Computed values

formula  space group  case  method  remark  result
bare W(110)  -  reaction SiMe2(nOct)(NMe2) → SiC11H26N* + CH3* (SiMe2(nOct)(NMe2) = (dimethylamino)dimethyl(octyl)silane), 1.48 nm² cell  r2SCAN+rVV10  crowded by its periodic images  d_TS(Si–C) of the bond cleaved in the reaction 2.06 Å; lower bound on the imaginary frequency of the transition state 117 cm^-1
organosilicate glass (SiCOH) with CH3/Si = 1 (Si₂₂C₂₂O₃₃H₆₆ model)  -  reaction Si-CH3 + H2O → Si-OH + CH4 of one molecule with one Si-CH3 bond, attack on Si bonded to 3 O and 1 C, cleaving one 1.84 Å bond to C that carries 3 H and 1 Si, at 111°, 111° and 112° to that bond, site chosen for low TS energy  PBE0-D3(BJ) on r2SCAN+rVV10 geometries  the same calculation in r2SCAN+rVV10 missed its lab check on reaction energies; the glass is a bond-switching model  ΔE_r (free gas + empty glass → reacted glass + free gaseous byproduct, < 0 if favorable) -1.14 eV
aqueous half-reaction [VOF4(H2O)]⁻ + e⁻ ⇌ [VOF4]²⁻ + H2O  -  -  ωB97M-V/SMD//B3LYP-D4 with no outer waters and a literature proton hydration energy  this method missed its lab check; the method's mean absolute error on like measurements is 0.49 V  standard-state reduction potential referenced to SHE 0.82 V
unsupported (111) nanosheet comprising 5 cationic layers of m-Hf₀.₅Zr₀.₅O₂ (P21/c)  -  layered Hf/Zr ordering, 1 adsorbed NH₃ per face, 49 Å² surface cell  one-shot HSE06 on r2SCAN+rVV10 orbitals and geometries  this method missed its lab check; sensitive to the arrangement of H; the k-mesh can miss a band edge  average bulk-referenced IP of the two surfaces 6.82 eV
Cl-doped amorphous In-Zn-O (one Cl_O, In:Zn = 5:1)  -  n-type limit (E_F at the CBM), chemical potentials set by ½Cl₂ and ½O₂, original first shell of the O site: Zn at 1.93 Å, In at 2.10 and 2.14 Å  r²SCAN  a learned potential made the glass; not checked against measurements; one site in one model; in a larger cell the conduction band may take its electrons; includes a lasting rearrangement of the glass  energy of formation for charge state -1 3.56 eV
additional gallium atom in the amorphous In₂O₃ matrix  -  Fermi energy at midgap  DD-PBE0 on r2SCAN geometries  not checked against measurements; a learned potential made the glass  thermodynamically stable charge state 3 e
4-atom Rh cluster on single-layer hexagonal BN  -  minimum-energy configuration found, non-reacted with the surface  PBEsol  the same calculation in r2SCAN+rVV10 missed its lab check  energy per atom to break the cluster up completely into isolated adatoms on the surface 1.96 eV; energy to remove one atom from the cluster as an isolated adatom 3.61 eV; energy per atom relative to the bulk metal 3.02 eV; per-atom atomization energy of the supported cluster, to free atoms and the bare surface 3.65 eV; reaction energy for dissociation into adsorbed fragments of 2 and 2 atoms 4.01 eV
ScCu₂  I4/mmm, no. 139  -  RPBE  not checked against measurements  dimensionless electron–phonon coupling λ_el-ph 0.205; λ_tr (∥ a) 0.234; transport electron-phonon coupling constant λ_tr along c 0.200; ω_log 14.9 meV
bare rutile SnO2(110)  -  etch step CHF3(g) → CF2 (near the surface, with no covalent bond to it) + F (on 1 Sn) + H (on 1 O) (CHF3 breaking its C-F bond), 1.29 nm² cell  HSE06-D3(BJ)//r2SCAN+rVV10  sensitive to the slab's thickness; the product is barely a minimum  theoretical band gap of the thin slab with adsorbed products, including surface states 2.43 eV
the gas-phase dissociative ionization e⁻ + iPrOH → iPr⁺ + OH + 2 e⁻  -  parent molecule: isopropanol  ωB97M-V//ωB97X-D3(BJ)  -  thermochemical threshold E_th(0 K) 11.24 eV
β-Si3N4(0001) with 6.0 NH2 and 6.0 NH per nm²  -  reaction N-Hf(NH2)2(NMe2)* + NH3 → N-Hf(NH2)3* + HNMe2 (co-reactant's ligand exchange; following N-H* + Hf(NMe2)4 → N-Hf(NMe2)3* + HNMe2 and then N-Hf(NMe2)3* + NH3 → N-Hf(NH2)(NMe2)2* + HNMe2 and then N-Hf(NH2)(NMe2)2* + NH3 → N-Hf(NH2)2(NMe2)* + HNMe2; the grafted Hf is bonded to one N, one NH and one NH2 of the surface), 1.50 nm² cell  transition-state theory on rev-vdW-DF2//r2SCAN+rVV10  r2SCAN+rVV10 missed its lab check on barriers; the products lie above the transition state  log10(k/s⁻¹) from the adsorbed state at 300 °C 6.9; log10(k/s⁻¹) from the adsorbed state at 400 °C 7.8
amorphous InGaZnO4 of low density (4.75 g/cm³)  -  O atom (bonded to 1 In, 1 Ga and 1 Zn; 3.96 Å from the defect) at an O vacancy (charge +2; the missing O was bonded to 1 In and 3 Zn; nearest metals In at 2.0 Å, Zn at 2.0 Å, Zn at 2.3 Å, Zn at 3.1 Å and Zn at 3.2 Å)  HSE06 on r2SCAN geometries  such values missed their lab check; a learned potential made the glass  ¹⁷O quadrupolar coupling constant C_Q 4.10 MHz
thermal ALD of RhSi on Si-terminated MnP-type RhSi(011) (axes b < a < c) from RhH(PF3)4, then SiH3Cl  -  doses: 10 Pa for 2 s then 100 Pa for 10 s, with 5 s purges  a mean-field microkinetic model on optB88-vdW//rev-vdW-DF2 (worse than guessing on published processes)  this model missed its lab check; growth from the precursor alone may be false; self-limited growth, with solid SiP favoured  net GPC (Rh, 400 °C) 0.48 atoms/nm²; net GPC (Si, 400 °C) 0.65 atoms/nm²
hydroxylated monoclinic HfO2(-111), with 2.3 terminal OH and 2.3 bridging OH per nm²  -  reaction O-HfBr3* + H2O → O-HfBr2(OH)* + HBr (co-reactant's ligand exchange; following O-H* + HfBr4 → O-HfBr3* + HBr; the grafted Hf is bonded to two O and one OH of the surface), 1.31 nm² cell  RPBE//r2SCAN+rVV10  not checked against measurements  E_ads before reaction (negative = bound) -0.98 eV
EtOH adsorbed on bare Ru(0001)  -  coverage 0.99 per nm², intact  r2SCAN+rVV10  -  net charge of the adsorbed species by Bader partitioning 0.02 e; adsorption-induced work function change -0.94 eV
wurtzite CdS  P63mc  Mo on Cd's site  HSE06  -  r_min(Mo–S), charge state q = +2 2.30 Å; off-center distance of the Mo dopant, charge state +2 0.02 Å; r_min(Mo–S), charge state q = 0 2.44 Å; off-center distance of the Mo dopant, charge state 0 0.04 Å
amorphous SiO₂ with 4.1 OH per 100 Å² of surface  -  reaction O-[C4H12NSi]* + RuCp2 → O-Ru(C5H5)* + [C4H12NSi]C5H5 (RuCp2 = bis(cyclopentadienyl)ruthenium) at a full inhibitor layer of bis(dimethylamino)dimethylsilane (bound by SiMe2(NMe2)2 + H* → SiC4H12N* + C2H7N; 2.1 per nm²), A = 1.45 nm² per cell  rev-vdW-DF2//r2SCAN+rVV10  not checked against measurements; one patch of a glass that a learned potential made; the slab has a lower form  reaction energy with the products still adsorbed, referenced to the separated reactants 3.05 eV; reaction energy between isolated reactants and isolated products 3.46 eV
the reaction Mo(CH2CHCH2)(CO)* → Mo(CO)* + CH2CHCH2* on Mo(111)  -  -  harmonic transition-state theory on rev-vdW-DF2  this method missed its lab check on barriers; the saddle has no imaginary mode on a rigid slab; DFT didn't follow the whole path  lg(k_fwd/s⁻¹) at 200 °C 6.5; lg(k_fwd/s⁻¹) at 300 °C 7.7; lg(k_fwd/s⁻¹) at 400 °C 8.5; log10 of the reverse rate constant in s⁻¹ at 300 °C, per site at unit coverages 10.5
adsorbate-free Cu(111)  -  Cl atom (bonded to 3 Cu of the surface) of reacted ZnCl2 (split into ClZn (on Cu) and Cl (on Cu)), adsorbate coverage of 1.14 per nm²  PBEsol ΔSCF on r2SCAN+rVV10 geometries  its lab check passed, but had no case like this; other products may be lower  binding energy E_b of the chlorine 2p3/2 level with respect to the Fermi energy after calibration to one experimental line 198.37 eV
a shorted capacitor of wurtzite Al0.67Sc0.33N (0001) on Pt(111) and under Ti-ended TiN(111)  -  8 cation planes thick, ordered alloy with zigzag chains of the rarer cation, fcc Pt and rock-salt TiN strained to fit the film, abrupt single-domain model, polarized toward the top interface  TASK on r2SCAN+rVV10 geometries  not checked against measurements; the top electrode is strained by up to 5.6%  out-of-plane E-field in the film (negative if depolarizing) -1.4 MV/cm
adsorbed BOC(CH₃)(CHC(CH₃)(O)) on Rh(111)  -  -  RPBE//rev-vdW-DF2  the same calculation in rev-vdW-DF2 missed its lab check  formation energy ΔE_f with respect to gaseous BH₃, H₂O, CH₄ and H₂ 4.75 eV
the aqueous cleavage of the Si-O bond of Si(OH)3-OTi(OH)3 (a cluster model of a silicate of Ti) by water  -  3 further explicit waters, in pure water, associative path  LC-ωPBE-D3(BJ)/SMD//B3LYP-D4  this method missed its lab check; the metal has fewer neighbors than in many solids, so may react far more easily than its film; the metal may hold too few waters; forms with a further bridge, which can be much lower, were left out  Gibbs free energy of activation ΔG‡ at 25 °C for the greatest climb from the reactants or any previously reached minimum 68.1 kJ mol⁻¹; log10 of the Eyring rate constant per bond (s⁻¹) in pure water at 25 °C 0.9
an O vacancy near the interface of HfO2 on Si(001)  -  0.3 Å into the amorphous HfO2 from interface 1, the upper (001) face of Si against HfO2  HSE06  one site in one model; a metastable level; a lower structure may be missing; this method missed its lab check  +2/+1 CTL with respect to the VBM of Si 0.12 eV
TiSi  Pnma  C migration by the interstitial mechanism, at the highest saddle for diffusion in three dimensions, C next to 2 Ti and 3 Si  r²SCAN  -  C Bader charge -2.14 e; carbon atomic volume V from Bader partitioning 12.5 Å3
gas-phase dissociative ionization e⁻ + AlMe(OSiMe3) → AlMe⁺ + OSiMe3 + 2 e⁻  -  -  B2GP-PLYP-D3(BJ)//ωB97X-D3(BJ)  not checked against measurements  thermochemical threshold E_th(0 K) 12.02 eV
4H-silicon carbide  -  vanadium replacing Si, at the 2a Wyckoff position with 4 C nearest neighbours, average distance 1.88 Å  DD-RSH-CAM  less sure for a partly filled d or f shell; this method missed its lab check  (+1/0) level relative to the valence band maximum 0.96 eV; (+1/0) level's depth below the conduction band minimum 2.38 eV; (0/-1) level relative to the valence band maximum 1.79 eV; (0/-1) level's depth below the conduction band minimum 1.55 eV
t-phase ZrO₂ (P42/nmc) with 6.25% Mg (cation-site basis) and 3.12% compensating O vacancies (O-site basis)  -  Zr₃₀Mg₂O₆₂ SQS supercell, one configuration, matched to the polar phase's (001) plane at 0% biaxial strain, own lowest-energy orientation  r²SCAN  not checked against measurements; the tetragonal cell is distorted, and is tetragonal only on average  smallest pseudocubic lattice constant 5.077 Å; length of the middle pseudocubic axis 5.086 Å; largest of the three pseudocubic cell lengths 5.257 Å
gas-phase reaction Ga(OMe)3 + NH3 → Ga(NH2)(OMe)2 + MeOH  -  -  PBE0-D3(BJ)  not checked against measurements  molar enthalpy of reaction, Δ_rH_m, at 298 K 10.9 kJ mol⁻¹; entropy of reaction, ΔS_rxn (T = 298 K, P = 1 bar) 18 J/(mol K)
TiO₂ in the rutile structure with Zn on 1 of the Ti sites and H on 2 of the interstitial sites in 8 formula units  -  lowest-energy configuration found, relaxed to zero stress, space group Cm, parent rutile axes with a ≤ b  PBEsol  not checked against measurements  cell length a 4.549 Å; b lattice parameter 4.735 Å; cell length c 2.958 Å; formula-unit volume 31.84 Å3; largest departure of a unit-cell angle from 90° 1.3 deg
fragmentation of an isolated AlH₃(NH₃) molecule into AlH₃⁻ and NH₃ upon electron attachment  -  -  r2SCAN-D4//ωB97X-D3(BJ)  not checked against measurements  thermochemical threshold E_th(0 K) 0.62 eV
zincblende gallium(III) phosphide  F4̄3m, no. 216  P vacancy, charge -2, spin 1/2, about C2 symmetry, nucleus: Ga with 3 P at 2.39 to 2.58 Å and 1 Ga at 2.73 Å, 3.25 Å from the atom with the most spin, mean of 2 alike  r2SCAN on HSE06 geometries  this charge is never the stable one  atomic spin population (Voronoi partitioning) 0.070 electrons
gaseous Ga(NH3)⁺  -  singlet, cation of: amminegallium  ωB97X-D3(BJ)  -  Ga–N separation 2.281 Å